First-principles data

Within HISS, one N atom replacing one O atom in a-InGaZnO4 at a reduced density of 5.53 g/cm³ (O site with Zn–O = 1.96 Å and In–O = 2.05, 2.07 Å before defect formation) (remark: a learned potential made the glass; not checked against measurements, and a related check on crystals missed; one site in one model) is found to have a reaction energy Er for occupying the vacant O site from ½N2 (charge state going from 0 to -1, electron chemical potential at the CBM, negative if downhill) of 0.00 eV and a reaction energy Er for occupying the vacant O site from ½N2 (charge state going from +2 to -1, electron chemical potential at the CBM, negative if downhill) of -1.64 eV.